Simulation summary

* Zr4Mo [P-1]: r2SCAN meta-GGA modulus of elasticity in shear 32 GPa, Young's modulus (Y) 86 GPa
* Ag₂ZnGeTe₄ [Pc, #7]: r2SCAN+rVV10 modulus of elasticity in shear 17 GPa, Young's modulus (Y) 45 GPa
* K₃Co₄As₄ [I4̄3m, #217]: r2SCAN meta-GGA modulus of elasticity in shear 41 GPa, Young's modulus (Y) 96 GPa
* SbTe [Fm-3m]: r2SCAN+rVV10 modulus of elasticity in shear 13 GPa, Young's modulus (Y) 36 GPa
* Tl₂HfSi₃O₉ [P6₃/m, #176]: r2SCAN meta-GGA modulus of elasticity in shear 43 GPa, Young's modulus (Y) 108 GPa
* bismuth oxychloride (BiOCl) [R3̄m, #166]: r2SCAN+rVV10 modulus of elasticity in shear 15.8 GPa, Young's modulus (Y) 41.2 GPa
* SrCdZnSb₂ [P3m1, #156]: r2SCAN meta-GGA modulus of elasticity in shear 18 GPa, Young's modulus (Y) 48 GPa
* Ca₃Mg₆Ge₂Si₃ [P6₃/m, #176]: r2SCAN meta-GGA modulus of elasticity in shear 43 GPa, Young's modulus (Y) 102 GPa
* TlAg₃In₂S₆ [C222, #21]: r2SCAN+rVV10 modulus of elasticity in shear 13 GPa, Young's modulus (Y) 36 GPa
* TiNiZn₂ [Fm3̄m, #225]: r2SCAN meta-GGA modulus of elasticity in shear 48 GPa, Young's modulus (Y) 129 GPa
* Ti2VN3 [P-3m1]: r2SCAN meta-GGA modulus of elasticity in shear 185 GPa, Young's modulus (Y) 454 GPa
* Ac₂Si₂O₇ [P2₁/c, #14]: r2SCAN meta-GGA modulus of elasticity in shear 38 GPa, Young's modulus (Y) 100 GPa